Calculated properties

| compound | space group | system | theory | ΔE_rxn for hydrolytic decomposition yielding H2S [eV per H₂O] |
|---|---|---|---|---|
| 1T-TaS2 | P-3m1 | anion: S | optB86b-vdW | -0.91 |